DFT results

Compound, System, Functional, Remark, Initial-state O 1s binding-energy shift (relative to its element's mean in the defect-free film) [eV], Initial-state O 1s binding-energy shift (relative to the same atom without the defect) [eV]
InGaZnO₄ (amorphous), "O atom (bonded to 4 Zn; 3.41 Å from the defect) at an O vacancy (charge 0; the missing O was bonded to 2 Ga and 1 Zn; nearest metals In at 2.1 Å, Zn at 2.1 Å, Ga at 2.2 Å, Ga at 2.9 Å and In at 3.2 Å)", DFT (r2SCAN), not checked against measurements; a learned potential made the glass; with the core hole its sign may differ, -0.07, 0.13